compound & system & functional & remark & initial-state part of the N 1s shift (relative to N bonded to 2 C and Si in gaseous SiH2(NEt2)2, after adding the adsorbate-free surface's work function) [eV] \\
\hline
bare TiN (100) substrate & N atom (in C4H12NSi; bonded to 2 C and Si, and to Ti of the surface) of the adsorbed product of the step SiH2(NEt2)2 → SiH2(NEt2)* + NEt2*, coverage 0.86 per nm² & r2SCAN ΔSCF on r2SCAN+rVV10 geometries & not checked against measurements; the program warned about the relaxation's electronic state; the product may have lower forms & 1.16 \\